DFT results

In8Se4Te3S, 2D slab by GGA-PBE (remark: doubtful) => CBM depth below vacuum 4.30 eV
W3Se5S, 2D slab by HSEsol (remark: doubtful) => CBM depth below vacuum 3.31 eV
Al5P4As (space group I-4), (100) surface, 8.8 Å film by GGA-PBE => CBM depth below vacuum 4.62 eV
AlPO4 (space group P21), (001) surface, 13.5 Å film by GGA-PBE => CBM depth below vacuum 3.30 eV